| crystal | symmetry | system | functional | remark | result |
|---|---|---|---|---|---|
| Fe4RhNi3 | Pmma, no. 51 | neutral rhodium-on-nickel antisite (Rh_Ni) (site 3 of 3), simulation box of 32 atoms | BEEF-vdW | doubtful: the cells may differ in a second way, such as a distortion that only some of them made, so their differences needn't come from the stated change | mean density of states in a window of roughly ±0.4 eV centred on E_F 0.882 states/eV per atom; electron spin polarization in an energy window around E_F -46.04 %; total spin magnetic moment of the cell 54.95 μ_B |
| Co4Pt5Ni4 | I4/m, no. 87 | - | PBEsol | - | lowest ω_opt(Γ) (< 0 if imaginary) 90.10 cm⁻¹ |
| La2Pd6B | R-3m | (0001) surface, 15.4 Å film | HSE06 | - | mean density of states in a window of roughly ±0.2 eV centred on E_F 0.224 states/eV per atom |
| Mg2MnO3 | C2/m, no. 12 | substitutional calcium on the magnesium site (Ca_Mg), site fraction 1/8 | AM05 | doubtful: it includes the strain energy of another functional's geometry | substitutional energy -0.08 eV |
| Fe2Pd8Sb | C2/m | (001) surface, 11.8 Å film | r2SCAN | - | mean density of states in a window of roughly ±0.2 eV centred on E_F 0.561 states/eV per atom; electron spin polarization in an energy window around E_F -44.33 %; largest local spin magnetic moment μ_spin 3.607 μ_B |
| CsRbBi2S4 | C2 | - | LDA | - | calculated E_g^dir 1.847 eV |
| Rh3Ni | Pmmm, no. 47 | - | r2SCAN | - | mean density of states in a window of roughly ±0.2 eV centred on E_F 1.500 states/eV per atom; Fermi-surface average of v_F 2.912 10⁵ m/s; Voigt–Reuss–Hill shear modulus 133.3 GPa; Hill-averaged Young's modulus 343.0 GPa; Voigt-Reuss-Hill Poisson ratio ν_VRH 0.286; polycrystalline P-wave velocity 6.160 km s⁻¹ |
| MoGaO4 | I41md | (110) surface, 9.2 Å film | HSE06 | doubtful: it includes the strain energy of another functional's geometry | E_surf 1.02 J/m^2 |
| Mn2FeNi | P4/mmm, no. 123 | substitutional ruthenium on the iron site (Ru_Fe), site fraction 1/8 | PBEsol+DMFT | - | highest long-lived on-site d-electron moment in the paramagnetic (PM) phase 3.306 μ_B; max. d-shell μ_inst 3.522 μ_B |
| ordered In0.875Al0.125 | Fm-3m, no. 225 | neutral indium vacancy (V_In) (next to 12 In), supercell size: 32 atoms, chemical potential limit: Al-rich | WC | doubtful: it includes the strain energy of another functional's geometry | E_f 0.13 eV |
| TiPd2 | I4/mmm | - | BEEF-vdW | - | mean density of states in a window of roughly ±0.4 eV centred on E_F 0.678 states/eV per atom |
| (100) CdHg2Zn2Te5 surface | I-4m2, no. 119 | d_slab = 8.9 Å | PBEsol | - | ionization energy 4.99 eV |
| MgZn5Te6 | P3m1, no. 156 | substitutional aluminum on the zinc site (Al_Zn) (site 2 of 5), site fraction 1/15 | PBEsol | - | substitutional energy 1.05 eV |
| (11-20) Be2Hf surface | P6/mmm, no. 191 | d_slab = 3.8 Å | r2SCAN | - | nearest-neighbor distance averaged over all atoms 2.312 Å; vertical distance between the film's topmost and bottommost nuclei 2.064 Å; shortest interatomic contact 2.212 Å |
| In2Al4P5As | P3m1, no. 156 | neutral aluminum vacancy (V_Al) (site 3 of 4), 48-atom supercell, elemental reference states | LDA | doubtful: it includes the strain energy of another functional's geometry | E_f 4.73 eV |
| Mn2CoGe | F-43m, no. 216 | substitutional silicon on the germanium site (Si_Ge), site fraction 1/8 | SevenNet-l3i5 (machine-learned potential) | - | substitutional energy -0.84 eV |